First-principles data

Q: What does GGA-PBEsol give for adsorbed Re cluster of size n = 2 on Rh(111) (most stable of the structures adsorbed flat)?
A: The minimum Re-Re interatomic distance in the cluster is 2.29 Å, the minimum distance to surface Rh atoms is 2.32 Å, the total Bader charge of the cluster is 0.57 e, the m_s of the cluster (Hirshfeld, net) is 0.0 μ_B and the metal–support adhesion energy of the whole cluster, with the free cluster held in its adsorbed shape (positive if bound) is 9.29 eV.

Q: What does r²SCAN+rVV10 give for a 2-atom Re cluster on a free monolayer of MoS2, with one top S in 16 missing (lowest heaped or upright form)?
A: The minimum Re-Re interatomic distance in the cluster is 2.15 Å, the minimum distance to surface S atoms is 2.37 Å, the total Bader charge of the cluster is 0.69 e, the m_s of the cluster (Hirshfeld, net) is 1.5 μ_B and the metal–support adhesion energy of the whole cluster, with the free cluster held in its adsorbed shape (positive if bound) is 3.30 eV.

Q: What does r²SCAN+rVV10 give for a supported 2-atom Re cluster on hydroxylated m-HfO2(-111) bearing 2.3 terminal and 2.3 bridging OH groups per square nanometre (lowest-energy structure found, surface reactions included) (remark: it reacts with the surface, and a lower structure may well be missing)?
A: The minimum Re-Re interatomic distance in the cluster is 2.22 Å, the minimum distance to surface O atoms is 1.94 Å, the total Bader charge of the cluster is 0.43 e, the m_s of the cluster (Hirshfeld, net) is 0.2 μ_B and the metal–support adhesion energy of the whole cluster, with the free cluster held in its adsorbed shape (positive if bound) is 4.76 eV.

Task: estimate the r²SCAN+rVV10 result for a supported Re_3 cluster on bare NiAl(110) (most stable of the structures adsorbed flat).
Answer: minimum Re-Re interatomic distance in the cluster 2.34 Å, minimum distance to surface Ni atoms 2.38 Å, total Bader charge of the cluster -1.37 e, m_s of the cluster (Hirshfeld, net) 2.7 μ_B and metal–support adhesion energy of the whole cluster, with the free cluster held in its adsorbed shape (positive if bound) 9.54 eV